First-principles data

BiGa7Si8O28 (P1) | DFT-r2SCAN | crystallographic density D_x: 4.58 g/cm3 | formation energy with respect to competing phases: 54 meV per atom | E_coh per atom: 5.66 eV per atom
BaCaFeN2(11-2) surface (C2/m) | DFT-r2SCAN | surface energy γ: 0.69 J/m²
CdI2-type MgI2 (P-3m1) | r²SCAN+rVV10 | crystallographic density D_x: 4.49 g/cm3 | formation energy with respect to competing phases: -654 meV per atom | E_coh per atom: 2.80 eV per atom [measured: density 4.4 g/cm³, cohesive energy 2.52 eV per atom (heats of formation)]
InB3O6 (P63mc) | DFT-r2SCAN | net magnetization: 0.00 Bohr magnetons per atom
MgCdTe2 (P-4m2) | DFT-HSE06 | computed min. direct gap: 2.37 eV | computed band gap in the presence of spin-orbit coupling: 2.08 eV
NaCuSe2 (P21/c), (012) surface | DFT-r2SCAN (remark: may be polar) | surface energy γ: 0.28 J/m²
La3Sn (Pm-3m) | DFT-r2SCAN | lowest formation energy of an A_B + B_A antisite defect pair: 1.63 eV
AlGe (P-1) | DFT-r2SCAN | net magnetization: 0.00 Bohr magnetons per atom